O₅Ta₂ (#65) (under biaxial strain of +0.75% in the (001) plane) was studied in PET-MAD-S 1.6 (machine-learned potential), where its lowest zone-center optical phonon frequency (negative if imaginary) equals -37.06 cm-1.
BaCaO₆Sn₂ (#225) was studied in MACE-MPA-0 (machine-learned potential), where its lowest zone-center optical phonon frequency (negative if imaginary) equals -194.0 cm-1.
In2AlP2As (P3m1) was studied in GFN1-xTB (tight binding), where its lowest zone-center optical phonon frequency (negative if imaginary) equals 30.87 cm-1.
HgTe₂Zn (#160) was studied in PET-OMAD-S (machine-learned potential), where its lowest zone-center optical phonon frequency (negative if imaginary) equals 24.74 cm-1.
CN₂VZr₂ (#71) was studied in PET-OMat-S (machine-learned potential), where its lowest zone-center optical phonon frequency (negative if imaginary) equals 140.0 cm-1.
Within PBEsol, beta-Sn3N4 (P63/m) is found to have a lowest zone-center optical phonon frequency (negative if imaginary) of 35.19 cm-1.
Within GFN1-xTB (tight binding), Al₂In₃P₅ (#160) is found to have a lowest zone-center optical phonon frequency (negative if imaginary) of 34.69 cm-1.
GeHf₅N₈ (#82) was studied in PET-OMat-S (machine-learned potential), where its lowest zone-center optical phonon frequency (negative if imaginary) equals 69.47 cm-1.
Within PBEsol, cubic perovskite YAlO3 (Pm-3m) is found to have a lowest zone-center optical phonon frequency (negative if imaginary) of -98.74 cm-1.
CsCl-type AlFe (+1% uniaxial strain parallel to [001]) was studied in PBEsol, where its lowest zone-center optical phonon frequency (negative if imaginary) equals 357.0 cm-1.
Within PBEsol, AlSe₃Y (#221) (pressure: 2.5 GPa) (remark: doubtful) is found to have a lowest zone-center optical phonon frequency (negative if imaginary) of -122.4 cm-1.
AsBiMnRh (#156) was studied in PET-OMat-S (machine-learned potential), where its lowest zone-center optical phonon frequency (negative if imaginary) equals 118.0 cm-1.
Within PBEsol, α-CTa₂ (#164) (under biaxial strain of -1% in the (0001) plane) is found to have a lowest zone-center optical phonon frequency (negative if imaginary) of 130.5 cm-1.
AgAl (#166) (using the AlCu cell parameters) was studied in PBE, where its lowest zone-center optical phonon frequency (negative if imaginary) equals 184.9 cm-1.
Within PBE+D3(BJ), MoSSe (#164) ((0001) in-plane biaxial strain of -4.5%, no out-of-plane cell relaxation) is found to have a lowest zone-center optical phonon frequency (negative if imaginary) of 40.49 cm-1.
cinnabar HgTe (using the CdTe cell parameters) was studied in PET-MAD-S 1.6 (machine-learned potential), where its lowest zone-center optical phonon frequency (negative if imaginary) equals 24.78 cm-1.